| Crystal | Symmetry | System | Method | Remark | Electron affinity (EA) [eV] |
|---|---|---|---|---|---|
| rhombohedral ordered GaTe0.5Se0.5 | R3m | atomically thin sheet, 3L | r2SCAN+D3(BJ) | doubtful | 3.65 |